DFT results

crystal	symmetry	functional	result
C20H10O4	No. 2	r2SCAN+rVV10	mean Bader basin volume (C) 9.8 Å³; mean Bader basin volume (H) 6.5 Å³; mean Bader basin volume (O) 16.7 Å³
Rh7Pt3	No. 12	r²SCAN	colour CIELAB (L*) 92; colour CIELAB (a*) 0.00; colour CIELAB (b*) 3; colour CIELAB (C*) 3